{"compound": "BaIO3F", "space_group": "P2_1/c, #14", "method": "r²SCAN+rVV10", "volume [A^3/atom]": 16.4}
{"compound": "V2CdO2F8", "space_group": "P-1, #2", "method": "r²SCAN+rVV10", "conduction-band mass along the layers [mₑ]": 27, "electron DOS mass mde [mₑ]": 36, "effective density of states at the conduction band edge at 300 K [per cm³]": 5.4e+21, "splitting between the lowest and second-lowest conduction bands [eV]": 0.00, "hole eff. mass [mₑ]": 8.4, "effective hole mass in the layer plane [mₑ]": 6.2}
{"compound": "Zn3Pd4Y", "space_group": "R-3m, #166", "method": "r²SCAN", "unscreened Drude plasma energy [eV]": 5.73, "minimum unscreened plasma energy over polarizations [eV]": 4.40, "lowest plasmon energy [eV]": 11.15, "localised surface plasmon Q factor (−ε1/ε2) for 633 nm light": 0.86, "percentage of solar radiation absorbed by an opaque slab [%]": 33, "visible light transmission (VLT) through a 10 nm film [%]": 40}
{"compound": "Zr2CBi", "space_group": "R3m", "method": "r²SCAN", "density of states at the Fermi level with spin-orbit coupling [per eV per atom]": 0.43}
{"compound": "Mn4Ce4O11", "space_group": "Pm, #6", "method": "r²SCAN+U", "minimum manganese–oxygen bond distance d_min [Å]": 1.93, "minimum cerium–oxygen bond distance d_min [Å]": 2.30}
{"compound": "Pt2La2GeAs", "space_group": "P-6m2, #187", "method": "r²SCAN", "As 4p PDOS per atom integrated over occupied states": 3.7, "occupied As 4p band centre relative to EF [eV]": -3.37}
{"compound": "Ho2S3", "space_group": "Pnma", "method": "r²SCAN", "remark": "4f levels left out", "E_above_hull [meV per atom]": 14, "density ρ [g/cm³]": 6.69, "observed": "Ho2S3 (monoclinic, P21/m): density 5.92 g/cm³"}
{"compound": "Y2BiAs", "space_group": "P63/mmc", "method": "r²SCAN+rVV10", "occupied As 4s band centre relative to EF [eV]": -10.86, "As 4p PDOS per atom integrated over occupied states": 4.0, "occupied As 4p band centre relative to EF [eV]": -2.83}
{"compound": "RuYb6O12", "space_group": "R-3, #148", "method": "r²SCAN", "volume [A^3/atom]": 12.7}
{"compound": "Rb2B2S7", "space_group": "C2/c, #15", "method": "r²SCAN+rVV10", "effective hole mass along a direction tilted 13° from the c axis [mₑ]": 3.1, "m*h,b [mₑ]": 3.7, "effective hole mass along a direction tilted 13° from the normal to the b–c plane [mₑ]": 7.8}
{"compound": "InPd5Se2", "space_group": "I4/mmm, #139", "method": "r²SCAN+rVV10", "Re εr at 633 nm wavelength": -6.0, "imaginary part of the dielectric function at 633 nm": 25}
{"compound": "C12H17NO4", "space_group": "C2/c, #15", "method": "r²SCAN+rVV10", "out-of-plane (⊥ ab) electron effective mass m* [mₑ]": 4.0, "electron effective mass along the b axis [mₑ]": 14}
{"compound": "MoLiCsBr6", "space_group": "C2, #5", "method": "r²SCAN+U+rVV10", "electron effective mass along a direction 21° from [101] [mₑ]": 5.9, "electron effective mass along a direction 11° from [10−1] [mₑ]": 23, "electron effective mass along the b axis [mₑ]": 32}
{"compound": "barium titanium trisulfide", "space_group": "Pnma, #62", "method": "r²SCAN", "electron effective mass along the b axis [mₑ]": 0.25, "effective electron mass in the c direction [mₑ]": 0.36, "a-axis electron effective mass [mₑ]": 0.37}
{"compound": "Sn3CuTi5", "space_group": "P6_3/mcm, #193", "method": "r²SCAN", "density of states at the Fermi energy [per eV per atom]": 0.64}
{"compound": "BiSrBa3O6", "space_group": "R-3, #148", "method": "r²SCAN", "electron DOS mass mde [mₑ]": 1.2, "effective density of states at the conduction band edge at 300 K [per cm³]": 3.3e+19, "splitting between the lowest and second-lowest conduction bands [eV]": 1.80, "hole eff. mass [mₑ]": 5.3, "m*_DOS,h [mₑ]": 4.2, "hole effective density of states (Nv) at 300 K [per cm³]": 2.2e+20}
{"compound": "PdSb2O6", "space_group": "P-31m, #162", "method": "r²SCAN shifted to the HSE06 gap", "RI (long-wavelength limit)": 2.13, "ε_inf": 4.52, "refractive index at a wavelength of 589 nm": 2.24, "birefringence Δn at long wavelengths": 0.013, "refractive-index anisotropy at 589 nm": 0.016, "Abbe number (νd)": 10}
{"compound": "Al2Cr3VC2", "space_group": "P3m1, #156", "method": "r²SCAN", "mean Bader charge on vanadium atoms [e]": 0.99, "mean Bader charge on chromium atoms [e]": 0.62, "mean Bader charge on aluminum atoms [e]": 0.15, "mean Bader charge on carbon atoms [e]": -1.58}
{"compound": "Eu4OI6", "space_group": "P6_3mc, #186", "method": "r²SCAN+rVV10", "electron effective mass m* [mₑ]": 1.40}
{"compound": "BaPdSnSi2", "space_group": "I4mm", "method": "r²SCAN", "remark": "metallic, and in good metals electrons carry most of the heat", "Wiedemann–Franz electronic thermal conductivity at 300 K [W m-1 K-1]": 37, "B/G": 1.90, "longitudinal sound velocity vL [km/s]": 4.52, "speed of sound (transverse waves) [km/s]": 2.51, "Debye velocity [km/s]": 2.80, "Debye temperature θD [K]": 295, "minimum lattice thermal conductivity [W m-1 K-1]": 0.67}
{"compound": "Mg2TiGeN4", "space_group": "Pmn21", "method": "r²SCAN", "magnitude of CQ(Ti) [MHz]": 22.3, "Ti NQR frequency ν_NQR (highest line) [MHz]": 4.47, "Ge-site Vzz [×10²¹ V/m²]": 1.51, "EFG asymmetry (Ge)": 0.56, "magnitude of CQ(Ge) [MHz]": 7.14, "Ge NQR frequency ν_NQR (highest line) [MHz]": 1.16}
{"compound": "MoW3Te8", "space_group": "P-6m2, #187", "method": "r²SCAN+rVV10", "mean Bader charge on tungsten atoms [e]": 0.73, "mean Bader charge on molybdenum atoms [e]": 0.68, "mean Bader charge on tellurium atoms [e]": -0.36}
{"compound": "Pu2TlK3S6", "space_group": "C2/m, #12", "method": "r²SCAN+rVV10", "mean Bader charge on potassium atoms [e]": 0.81, "mean Bader charge on thallium atoms [e]": 0.54, "mean Bader charge on plutonium atoms [e]": 1.97, "mean Bader charge on sulfur atoms [e]": -1.15}
{"compound": "Ba8P3N", "space_group": "C222, #21", "method": "r²SCAN+rVV10", "E_form [eV atom⁻¹]": -0.89}